DFT results

monoclinic hafnium oxide, Coᵢ, charge 0, spin 1/2, about C1 symmetry, nucleus: O with 1 Co at 2.01 Å and 3 Hf at 2.12 to 2.16 Å, 2.01 Å from the atom with the most spin
functional: r2SCAN on HSE06 geometries
quadrupole coupling eQVzz/h of ¹⁷O: -1.79 MHz
net spin on the atom (in its Voronoi cell): 0.012 electrons

α-alumina [R3̄c], As_{Al}, charge -3, spin 1/2, about C1 symmetry, nucleus: O with 3 Al at 1.77 to 1.91 Å and 1 As at 2.01 Å, 2.01 Å from the atom with the most spin
functional: r2SCAN on HSE06 geometries
remark: this charge is never the stable one
quadrupole coupling eQVzz/h of ¹⁷O: -1.70 MHz
net spin on the atom (in its Voronoi cell): 0.055 electrons

low quartz (silica), Se_{O}, charge -1, spin 1/2, about C1 symmetry, nucleus: O with 2 Si at 1.59 to 1.67 Å, 1.67 Å from the atom with the most spin
functional: r2SCAN on HSE06 geometries
remark: this charge is never the stable one
quadrupole coupling eQVzz/h of ¹⁷O: -4.95 MHz
net spin on the atom (in its Voronoi cell): 0.017 electrons

monoclinic zirconia, Cu_{Zr}, charge +2, spin 3/2, about C1 symmetry, nucleus: O with 3 Zr at 2.09 to 2.16 Å, 3.93 Å from the atom with the most spin
functional: DFT-HSE06
remark: a lower, rearranged state exists; the ground state is unsure; the sign means little, as η is near 1
quadrupole coupling eQVzz/h of ¹⁷O: -1.20 MHz
field-gradient asymmetry η: 0.95